With DFT (r2SCAN), we obtain for Mg3BiN (space group P63/mmc) a formation enthalpy of -0.6 eV atom⁻¹.

With r²SCAN+rVV10, we obtain for AgCuInGaTe4 (space group I-4) a magnetic moment of 0.0 μ_B/atom.